Within DFT-r2SCAN, Hf1 Te6 Ti1 Zr1 [No. 156] is found to have a D(E) averaged from about 0.2 eV below to about 0.2 eV above EF of 0.312 states/eV per atom.

Within PET-MAD-S 1.6 (machine-learned potential), Ba1 Hf1 N2 [No. 122] is found to have an atomic volume of 19.0 A^3/atom.

Within rVV10, F1 I1 O2 Tl2 [No. 25] is found to have an atomic volume of 20.7 A^3/atom.

Ge3 Si1 Ti4 Zr4 [No. 107] was studied in HISS, where its D(E) averaged from about 0.4 eV below to about 0.4 eV above EF equals 0.566 states/eV per atom and its excess enthalpy over a mechanical mixture of P4/nmm ZrTiSi and P4/nmm ZrTiGe equals -0.309 meV per atom.

Ge1 Mo2 Sn1 [No. 166] was studied in DFT-PBEsol (remark: without LO-TO splitting), where its highest phonon wavenumber at q = 0 (without LO–TO splitting) equals 345 cm-1.

Within DFT-PBEsol, B6 Cu1 Ni5 [No. 8] is found to have a bulk modulus B0 of 202 GPa.

Ge1 Se2 Si1 Th2 [No. 71] was studied in MACE-MPA-0 (machine-learned potential), where its atomic volume equals 23.8 A^3/atom.

Cr1 Rb1 S2 [No. 160] was studied in DFT-PBEsol, where its atomic volume equals 20.8 A^3/atom.

Within DFT-PBEsol, Zr2Al [I4/mcm] (remark: without LO-TO splitting) is found to have a highest phonon wavenumber at q = 0 (without LO–TO splitting) of 383 cm-1.

Within PBEsol+DMFT, P1 Rh1 Se1 [No. 198] is found to have a calculated VBM–CBM gap of 1.47 eV.

Be1 Cd2 Te4 Zn1 [No. 160] was studied in DFT-PBEsol, where its calculated Eg^dir equals 1.001 eV.

Within DFT (LDA), Al1 B1 O4 Zn1 [No. 82] (at p = 4 GPa) is found to have an atomic volume of 9.6 A^3/atom.